According to r²SCAN+rVV10//rev-vdW-DF2, SiI3 adsorbed on the Si-terminated (10-11) surface of hexagonal MoSi2 (remark: the same calculation in rev-vdW-DF2 missed its lab check; the surface itself rearranges; an adsorbate has partly split) has a formation energy relative to HI(g), SiH4(g) and H2(g) of -3.70 eV.

According to r2SCAN meta-GGA, an O atom (bonded to 4 In; 3.65 Å from the defect) at interstitial H (charge +1; as a hydroxyl; nearest metals Zn at 2.5 Å, In at 2.6 Å, In at 2.6 Å, In at 3.0 Å and Zn at 3.2 Å) in amorphous In-Zn oxide (In:Zn = 5:1) (remark: such values missed their lab check; a learned potential made the glass; the sign means little, as η is near 1) has a NQCC C_Q for ¹⁷O of 1.26 MHz and an asymmetry ηQ of the quadrupole coupling tensor of 0.96.

According to HSE06 at r²SCAN's lattice, Hf on Al's site next to interstitial H in theta-Al2O3 [C2/m] (charge -1, Cs symmetry) has a mean H–Al distance over 2 neighbors of the defect H atom in a 100-site cell with one k-point of 1.760 Å.

At the r²SCAN on r²SCAN+rVV10 geometries level, a C atom (bonded to 2 H, N and C; C-N 1.47 Å, C-C 1.52 Å; one of 3 alike) of intact adsorbed Zr(NEtMe)4 on bare Ir(111) (coverage 0.63 per nm²) shows a C Bader charge (ground state) of 0.32 e, a Bader charge on C in the core-hole state, including the charge of the hole of -0.76 e, a Bader electrons gained by the adsorbate upon core-hole creation (overestimates the charge transfer) of 0.52 and a CLS_max − CLS_min for C 1s over like atoms (initial state) of 0.16 eV.

At the r2SCAN meta-GGA level, an O atom (bonded to 1 In and 2 Ga; 2.53 Å from the defect) at interstitial H (charge -1; as H on metal; nearest metals Ga at 1.6 Å, In at 2.5 Å, In at 2.8 Å, In at 3.0 Å and Ga at 3.2 Å) in amorphous In-Ga oxide (In:Ga = 2:1) (remark: such values missed their lab check; a learned potential made the glass; usually not the lowest form at this charge; the sign means little, as η is near 1) shows a NQCC C_Q for ¹⁷O of -5.36 MHz and an asymmetry ηQ of the quadrupole coupling tensor of 0.96.

At the DFT-LDA level, polar orthorhombic Hf0.5Zr0.5O2 (space group Pca2_1) with 6.25% of the cations replaced by Si and 6.25% by Ce (cell and ions relaxed to zero stress, single Hf14Zr14Si2Ce2O64 SQS cell, single-domain state, 1 along the long axis, 3 along P measured from the fluorite phase) (remark: not checked against measurements) shows a stiffness coefficient C44 of 76 GPa, a stiffness coefficient C55 of 60 GPa and a stiffness coefficient C66 of 102 GPa.

According to rev-vdW-DF2, Ti(CH3NCH2)(N(CH3)2)Cl2 adsorbed on Si-terminated C49-TiSi2(021) (axes a < c < b) has a shortest Ti–Si bond length between adsorbate and surface of 2.55 Å, a shortest bond between an Ti atom of the adsorbate and an Ti atom of the surface of 3.08 Å, a shortest C–Si bond length between adsorbate and surface of 1.91 Å, a shortest N–Ti bond length between adsorbate and surface of 2.35 Å, a shortest N–Si bond length between adsorbate and surface of 1.90 Å and a shortest Cl–Si bond length between adsorbate and surface of 2.51 Å.

At the r²SCAN+rVV10 level, a short-circuited TaN(111)/Hf0.5Zr0.5O2(001)/TaN(111) capacitor with a polar Pca2_1 film and Ta-terminated electrodes (8 cation planes thick, ordered alloy, rock-salt TaN strained to fit the film, abrupt single-domain model, polarization counted from cubic fluorite, with 1/2 O added for each outermost cation at its top interface, polarized away from the top interface, at the interface that the polarization points away from) (remark: not checked against measurements; an electrode reconstructed) shows an areal number density of film O to electrode Ta contacts of 34.1 per nm², a closest O(film)···Ta(electrode) contact of 2.11 Å, an average O–Ta contact length (O in the film, Ta in the electrode) of 2.19 Å, an areal number density of film Zr to electrode Ta contacts of 12.6 per nm², a closest Zr(film)···Ta(electrode) contact of 3.07 Å and an average Zr–Ta contact length (Zr in the film, Ta in the electrode) of 3.55 Å.

At the r²SCAN+rVV10 level, monolayer AlGaSeTe2 in the α-In2Se3 structure (bottom to top: Te-Al-Se-Ga-Te) (the polar form is the one with its fourfold metal below, in a form with one fourfold metal, as in the polar form, but sheared, on the polar form's lattice) (remark: not checked against measurements; the gap closes away from the polar form, so it's sensitive to the k-mesh; the polar form is unstable) shows an energy measured from that of the polar configuration of -3.77 meV per 5-atom cell.

At the one-shot HSE06 on r²SCAN+rVV10 orbitals and geometries level, a free-standing (001) film of 6 cation layers cut from polar orthorhombic (Pca21) Hf0.5Zr0.5O2 (polar axis c, Hf and Zr in alternate planes, 1×2 cell, with 2 × (OH⁻ added on the positive face and H⁺ added on the negative face), doped with 2 Nd for Hf and 1 O vacancy per 53 Å² cell, dopants in the outermost cation layer at the polarization's negative face) (remark: the same calculation in r2SCAN+rVV10 missed its lab check; the doped film is only metastable with the dopants in the middle; includes a rearrangement of a face with the dopants in the middle) shows a segregation energy relative to the film midplane, with E_seg < 0 meaning segregation is favourable of -0.511 eV per Nd.

At the PBEsol ΔSCF on r²SCAN+rVV10 geometries level, a surface O atom (bonded to 3 In, and to Hf of the adsorbate; 0.2 Å above the adsorbate-free surface's top heavy atom) beside intact adsorbed HfCl4 on bare bixbyite In2O3(111) (coverage 0.56 per nm²) (remark: its lab check passed, but had no case like this; partly dissociated, with a bond stretched by over 18%; at best metastable, as a reacted form is lower) shows an EB(O 1s) (adsorbate-free surface E_vac = 0, calibrated to one experimental line) of 535.74 eV and an O 1s chemical shift referenced to the substrate's own O 1s line of 0.63 eV.

According to r²SCAN ΔSCF on r²SCAN+rVV10 geometries, an S atom (in F4S, which has no bond to the surface; bonded to 4 F) of reacted SF6 (split into F4S (with no bond to the surface) and 2 × F (on Ti)) on TiN(111), with a full layer of NH in the places of the next N (coverage 1.08 per nm²) (remark: its lab check passed, but had no case like this; an idealized termination; other products may be lower; a charge-transfer final state, so the main line may lie higher) has a S 2p3/2 core-level binding energy relative to EF (calibrated against one experimental peak) of 168.45 eV.